DFT results

r2SCAN meta-GGA run on carborundum [P6₃mc, #186], N_i at the 90° C-core Shockley partial in the basal plane, 4H polytype, Burgers vector 1/3⟨1-100⟩, line along ⟨11-20⟩, glide plane (0001), core structure: glide set, with the single-period reconstruction, one defect per 12.3 Å of line (remark: not checked against measurements) finished: core-site defect level (+1/0) above bulk Ev = 1.53 eV, bulk defect level (+3/+1) above Ev = 0.36 eV, bulk defect level (+1/0) above Ev = 0.58 eV, bulk defect level (0/-1) above Ev = 1.67 eV
HSE06 on r2SCAN geometries run on AlN [P63mc], interstitial Ni at the threading screw (c-type) dislocation, Burgers vector [0001], line along [0001], lowest core structure found, one defect per 10.0 Å of line (remark: not checked against measurements) finished: bulk defect level (0/-2) above Ev = 5.52 eV
r2SCAN meta-GGA run on elemental silicon [Fd3̄m, #227], silver replacing silicon at the Shockley partial of 90° character, Burgers vector 1/6⟨112⟩, line along ⟨110⟩, glide plane (111), core structure: glide set, with the double-period reconstruction, one defect per 15.4 Å of line (remark: not checked against measurements) finished: core-site defect level (+1/0) above bulk Ev = 0.12 eV, core-site defect level (0/-1) above bulk Ev = 0.18 eV, bulk defect level (+1/0) above Ev = 0.08 eV, bulk defect level (0/-1) above Ev = 0.55 eV
r2SCAN meta-GGA run on cadmium(II) telluride [F4̄3m, #216], Na_Cd at the Te core of the 30° Shockley partial dislocation, dislocation with b = 1/6⟨112⟩ and u = ⟨110⟩ on the (111) slip plane, lowest-energy core found, one defect per 18.5 Å of dislocation (remark: not checked against measurements; includes the potential of a charged line, which depends on the cell) finished: core-site defect level (+1/-1) above bulk Ev = 0.83 eV
HSE06 on r2SCAN geometries run on gallium monoarsenide [F4̄3m, #216], interstitial Ni atom at the Ga-type core of the Frank partial of vacancy character, Burgers vector b = 1/3⟨111⟩, dislocation line ∥ ⟨110⟩, stacking fault plane (111), most stable core found, defect spacing along the line 16.0 Å (remark: not checked against measurements; includes the potential of a charged line, which depends on the cell) finished: core-site defect level (+2/+1) above bulk Ev = 0.17 eV, core-site defect level (+1/0) above bulk Ev = 0.71 eV, core-site defect level (0/-2) above bulk Ev = 1.13 eV
HSE06 on r2SCAN geometries run on GaP [F-43m], O on P's site at the Ga core of the 30° Shockley partial, Burgers vector 1/6⟨112⟩, line along ⟨110⟩, glide plane (111), core structure: glide set, with its core atoms paired along the line, one defect per 15.4 Å of line (remark: not checked against measurements; includes the potential of a charged line, which depends on the cell) finished: core-site defect level (+1/-1) above bulk Ev = 1.47 eV
r2SCAN meta-GGA run on InP [F-43m], Ge on In's site at the P core of the 90° Shockley partial, Burgers vector 1/6⟨112⟩, line along ⟨110⟩, glide plane (111), core structure: glide set, with the double-period reconstruction, one defect per 16.7 Å of line (remark: not checked against measurements; includes the potential of a charged line, which depends on the cell) finished: core-site defect level (+1/-1) above bulk Ev = 0.82 eV